BaZr₄NbRu₂Bi [P4/nmm, #129]; r²SCAN; net spin moment 0.0 μB/atom
Ba₂Sr₄Al₃Sb₃O₁₈ [I4/mmm, #139]; r²SCAN; net spin moment 0.0 μB/atom
Sc₆Ta₂C₇ [Fm-3m, #225]; LDA (remark: the magnetic order is undecided); net spin moment 0.0 μB/atom
W₈CuSi₁₅ [P4mm, #99]; r²SCAN; net spin moment 0.0 μB/atom
HfTaBi [P4/nmm]; r²SCAN; net spin moment 0.0 μB/atom
ThAgAuInAl [P4/nmm]; r²SCAN; net spin moment 0.0 μB/atom
Cu₁₅O₈ [R-3m, #166]; r²SCAN+U+rVV10 (remark: the magnetic order is undecided); net spin moment 0.0 μB/atom
In₄B₉N₁₃ [P-6m2, #187]; r²SCAN; net spin moment 0.0 μB/atom
vuorelainenite (MnV₂O₄); SCAN (remark: the magnetic order is undecided); net spin moment 0.4 μB/atom [lab value: saturation moment per atom = 0.3 μB (spinel, 4.2 K)]
Zr4SnB2N2 [P63mc]; PBEsol; net spin moment 0.0 μB/atom
BaPdGe [P2₁3, #198]; r²SCAN; net spin moment 0.0 μB/atom
Ta₂NiPt₃ [Pmmm, #47]; r²SCAN; net spin moment 0.0 μB/atom